With r2SCAN, we obtain for Ga$_3$Cu$_8$Mg [P3m1, trigonal] a mean Mg Bader volume of 5.6 Å^3, a mean Cu Bader volume of 13.2 Å^3 and a mean Ga Bader volume of 15.7 Å^3.

With r2SCAN, we obtain for Sn$_2$Pt$_9$Fe [P4/mmm, tetragonal] an unsigned on-site spin magnetic moment (Fe, w/ SOC) of 3.66 μ_B.